Computed values

Compound & Symmetry & Functional & Remark & Heat of formation [eV per atom] & experimental value \\
\hline
TaCdI$_{4}$ & No. 12 & optB88-vdW & - & -0.68 & - \\
scheelite-type ScVO$_{4}$ & No. 88 & r2SCAN+D3(BJ) & - & -3.14 & - \\
CaCu3 & R-3m & PBEsol & - & -0.05 & - \\
CaInAlCl$_{4}$F$_{2}$ & No. 5 & r2SCAN+rVV10 & - & -2.48 & - \\
LiRuBr$_{4}$ & No. 82 & AM05 & - & -0.40 & - \\
LiZrPdIn & No. 216 & r²SCAN & - & -0.65 & - \\
RbSrCO$_{3}$F & No. 187 & LDA & - & -2.77 & - \\
KAlSiO$_{4}$ & No. 82 & HSE06 & - & -2.93 & KAlSiO4 (kalsilite, P63): formation enthalpy -2131.4 kJ/mol, or -3.1557 eV/atom (298.15 K) \\
ordered YNiGe$_{0.5}$Si$_{0.5}$ & No. 187 & HSE06 & - & -0.81 & - \\
Mg2Zn3Se3TeS & Cm & LDA & doubtful: it includes the strain energy of another functional's geometry & -0.83 & - \\
Li2CdSn & F-43m & r²SCAN & - & -0.36 & - \\
ordered Sn$_{0.125}$Ge$_{0.625}$Si$_{0.25}$ & No. 35 & PET-OMAD-S (machine-learned potential) & - & 0.05 & - \\
AgHg$_{2}$GaSe$_{3}$S & No. 8 & AM05 & doubtful: it includes the strain energy of another functional's geometry & -0.32 & - \\
Mo$_{2}$SnS$_{2}$Se$_{4}$ & No. 156 & r2SCAN-L & doubtful: it includes the strain energy of another functional's geometry & -0.51 & - \\
AgNiSb$_{2}$ & No. 164 & SevenNet-0 (machine-learned potential) & - & -0.13 & - \\
Sc2InGa2N5 & I4mm & PET-OMAD-S (machine-learned potential) & - & -0.79 & - \\
Ca2OTe & P4/nmm & MACE-MPA-0 (machine-learned potential) & - & -2.32 & - \\
MgCdZnTe$_{3}$ & No. 1 & r²SCAN & - & -0.72 & - \\
ordered Sn$_{0.5}$Ge$_{0.5}$Se & No. 8 & PBEsol & - & -0.34 & - \\
In$_{3}$B$_{2}$NP$_{4}$ & No. 160 & HSE06 & - & 0.12 & - \\
MgTa3B8 & P6/mmm & HSE06 & doubtful: it includes the strain energy of another functional's geometry & -0.62 & - \\
RhPt3 & Pmmm & r2SCAN-L & - & 0.00 & - \\
Mo$_{3}$CuAl$_{2}$ & No. 38 & HSE06 & doubtful: it includes the strain energy of another functional's geometry & -0.05 & - \\
A15 Cr$_{3}$Ge & - & SevenNet-l3i5 (machine-learned potential) & - & -0.20 & - \\
AgTaCl6 & R-3 & PBEsol & - & -1.16 & - \\
InTaO$_{4}$ & No. 65 & RPA@r2SCAN & doubtful: it includes the strain energy of another functional's geometry & -2.54 & - \\
MgZrCuAg & No. 216 & SevenNet-0 (machine-learned potential) & - & -0.10 & - \\
Zr$_{6}$MoSn & No. 200 & HSE06 & - & -0.07 & - \\
ordered Sr$_{0.5}$Ca$_{0.5}$TiN$_{2}$ & No. 99 & PET-OMAD-S (machine-learned potential) & - & -1.54 & - \\
In4NPAs2 & I-4 & r²SCAN & - & -0.24 & - \\
hexagonal Li$_{3}$P & - & r²SCAN & - & -0.82 & - \\
YAuGe & No. 186 & HSE06 & - & -0.94 & - \\